formula & space group & system & theory & remark & result \\
\hline
single Ru atom on suspended graphene with a one-ring pore (six C atoms removed) and O substituted at its 6 rim sites & - & at its landing site & r2SCAN+rVV10 & - & electrons lost by Ru according to Bader charge analysis 0.80 e; Hirshfeld-partitioned spin magnetization on Ru 1.03 μ_B; total magnetization 2 μ_B; nearest-neighbor Ru–C distance 1.90 angstrom; nearest-neighbor Ru–O distance 1.92 angstrom \\
amorphous InGaZnO4 (cooled at 3 K/ps) & - & Zn atom (with a share of the trapped electrons; neighbours O at 1.97, 2.04 and 2.16 Å; nearest metal Ga at 2.49 Å; 1.88 Å from the defect) at an O vacancy (charge 0; the missing O was bonded to 1 In, 1 Ga and 2 Zn; nearest metals Ga at 1.6 Å, Zn at 1.9 Å, Zn at 2.5 Å, In at 2.5 Å and Ga at 3.5 Å) & r2SCAN ΔSCF & not checked against measurements; a learned potential made the glass & XPS chemical shift ΔE$_{b}$ of the Zn 2p level relative to its mean in the defect-free film -0.41 eV \\
the reactant complex of the gas-phase ligand exchange NbBr5 + Al(CH3)2Cl → NbBr4Cl + Al(CH3)2Br & - & singlet & ωB97X-D3(BJ) & - & Al–Br distance (bond formed in the reaction) 2.65 angstrom; Mayer bond order for the aluminum–bromine bond established in the course of the reaction 0.35 \\
monoclinic zirconium oxide & P2$_{1}$/c, #14 & silicon–vacancy complex (Si$_\text{Zr}$–Va$_\text{O}$), minimum-energy configuration at every charge state & hybrid DFT (HSE06) & not checked against measurements & ΔE$_{form}$ at ε$_{vol}$ = -1.5% (hydrostatic), q = +2, E$_{F}$ at VBM -39 meV; ΔE$_{form}$ at ε$_{vol}$ = +1.5% (hydrostatic), q = +2, E$_{F}$ at VBM -5 meV; E$_{form}$(ε$_{biax}$ = -2%) − E$_{form}$(ε$_{biax}$ = 0), (001) plane, q = +2, E$_{F}$ = E$_{V}$ -642 meV; E$_{form}$(ε$_{biax}$ = +2%) − E$_{form}$(ε$_{biax}$ = 0), (001) plane, q = +2, E$_{F}$ = E$_{V}$ 186 meV; formation energy relative to the unstrained crystal at -1% strain under [100] uniaxial stress, charge +2, Fermi energy at the valence band edge -72 meV; formation energy relative to the unstrained crystal at +1% strain under [100] uniaxial stress, charge +2, Fermi energy at the valence band edge 58 meV \\
gas-phase reaction Co(CO)2(NO)(py) → Co(CO)(NO)(py) + CO & - & py: pyridine & r2SCAN-D4//PBE0-D3(BJ) & this method missed its lab check; the functionals disagree widely; the program warned about an electronic state & bond dissociation enthalpy at 298 K 168.2 kJ/mol \\
clean CoSi$_{2}$(111) surface with Si–Co–Si trilayer termination & - & C atom (bonded to 3 H and Al; one of 2 alike) of intact adsorbed AlMe3, surface coverage 0.91 nm⁻² & r2SCAN ΔSCF on r2SCAN+rVV10 geometries & its lab check passed, but had no case like this; at best metastable, as a reacted form is lower & C 1s binding energy (referenced to the Fermi level, calibrated to one measured line) 282.75 eV \\
amorphous Ga-Zn-O with Ga:Zn = 1:1 & - & H atom (neighbours Zn at 1.76 Å (which has 4 O); nearest O at 2.22 and 2.44 Å) with the most spin in its sphere at interstitial H (charge 0; as H on metal; nearest metals Zn at 1.8 Å, Ga at 2.6 Å, Ga at 2.7 Å, Ga at 2.8 Å and Ga at 2.9 Å) & HSE06 on r2SCAN geometries & a learned potential made the glass; this form is never the stable one in HSE06 & ¹H isotropic hyperfine coupling constant 1135 MHz; ¹H hyperfine interaction along the principal axis of weakest coupling 1130 MHz; intermediate-magnitude principal value of the ¹H hyperfine tensor 1137 MHz; principal value of A(¹H) with the largest magnitude 1139 MHz \\
gas-phase reaction TiI(OMe)3 → TiI(OMe)2 + OMe & - & - & a collision-limit estimate on ωB97M(2)//PBE0-D3(BJ) & not checked against measurements & upper-bound log10 k(p→∞) at 200 °C, with k in s⁻¹ -24.4; upper-bound log10 k(p→∞) at 300 °C, with k in s⁻¹ -16.7; upper-bound log10 k(p→∞) at 400 °C, with k in s⁻¹ -11.3 \\
the reaction 3 Al(CH3CH(CH2)CH3)3(g) + 1/2 [Cu(iPr-amd)]2(g) → CuAl2(s) + Al(CH3CH(CH2)CH3)2(iPr-amd)(g) + 7 CH3C(CH2)CH3(g) + 7/2 H2(g) & - & iPr-amd: N,N'-diisopropylacetamidinate & rev-vdW-DF2 & this method missed its lab check, putting depositions too far uphill & ΔE$_{elec}$ of reaction 2.27 eV; reaction free energy at 200 °C with each gas at 1 bar -4.30 eV; reaction free energy at 300 °C with each gas at 1 bar -5.46 eV; reaction free energy at 400 °C with each gas at 1 bar -6.63 eV \\
In$_{2}$O$_{3}$ in the amorphous state & - & O atom (bonded to 4 In at 2.15 to 2.35 Å) (the higher in coupling of 2 such), undefected host, quenched structure no. 1 & LAK on r2SCAN geometries & such values missed their lab check; a learned potential made the glass & ¹⁷O quadrupolar coupling constant C_Q 3.41 MHz \\
amorphous Al$_{2}$O$_{3}$ film on amorphous In$_{3}$GaZn$_{2}$O$_{8}$ & - & O atom (bonded to 3 Al at 1.73 to 1.89 Å; 2.9 Å from the defect's centre; 3.2 Å into the amorphous Al2O3 from the interface) at an O vacancy with added N (charge -1; 5.3 Å into the amorphous Al2O3 from the interface) in a stack & r2SCAN ΔSCF on HSE06 geometries & atoms' shifts narrowly missed their lab check; one small model of the interface & O 1s binding energy shift with respect to the same atom without the defect -0.47 eV \\
atomic I adsorbed on Al/Ir-terminated IrAl(110) & - & - & rev-vdW-DF2 & this method missed its lab check & surface binding energy of the adsorbate, E$_{b}$ (negative if bound) -2.93 eV; formation energy relative to HI(g) and H$_{2}$(g) -1.80 eV \\
tetragonal HfO$_{2}$:Sc,Nb (P42/nmc, 12.5% Sc and 12.5% Nb relative to all cations) & - & fully relaxed, single Hf$_{24}$Sc$_{4}$Nb$_{4}$O$_{64}$ SQS & DFT (r2SCAN) & the same calculation in r2SCAN+rVV10 missed its lab check; the tetragonal cell is distorted, and is tetragonal only on average & tr(ε^S)/3 (static, relative) 50.8; lowest principal static κ at fixed strain 18.6; intermediate principal value of the clamped static dielectric tensor 46.8; highest principal component of the static clamped-strain permittivity 87.1 \\
(101) surface of α-cristobalite SiO$_{2}$ with a single-silanol density of 4.9 nm⁻² & - & C atom (in C3H11HfO3Si; bonded to 3 H and Si; one of 3 alike) of the adsorbed product of the step Hf-O-H* + SiMe3(NMe2) → Hf-O-SiMe3* + HNMe2 (earlier: HfCl4 binds at O-H and loses Cl as HCl, then H2O replaces the grafted group's Cl with OH, releasing HCl (three times)), surface coverage 0.61 nm⁻² & r2SCAN ΔSCF on r2SCAN+rVV10 geometries & its lab check passed, but had no case like this; the product may have lower forms & C 1s BE (vs. E$_{vac}$ of the adsorbate-free surface, one-point calibration to experiment) 289.67 eV \\
post-reaction complex for the gas-phase ligand metathesis WOCl$_{4}$ + Al(C$_{2}$H$_{5}$)$_{3}$ → WO(C$_{2}$H$_{5}$)Cl$_{3}$ + Al(C$_{2}$H$_{5}$)$_{2}$Cl & - & multiplicity = 1 & PW6B95-D3(BJ)//ωB97X-D3(BJ) & not checked against measurements & enthalpy minus the summed enthalpies of the isolated reactants, all at 298 K -167.9 kJ/mol \\
CH$_{3}$C(CH$_{2}$)CH$_{3}$/TiN(100) with mixed N/Ti termination & - & - & rev-vdW-DF2 & this method missed its lab check on binding energies & harmonic ΔG$_{ads}$ at 200 °C, 10 Pa 0.57 eV; harmonic ΔG$_{ads}$ at 300 °C, 10 Pa 0.81 eV; harmonic ΔG$_{ads}$ at 400 °C, 10 Pa 1.05 eV \\